Computed values

According to r2SCAN, aluminum-site tin in AgAlSiS4 (I-4) (sublattice concentration 1/5) has a lattice parameter a of 5.749 Å, a unit-cell parameter c of 9.581 Å, a mean dopant-site bond length (CN = 4) of 2.596 Å and a change in average atomic volume of 2.635 %.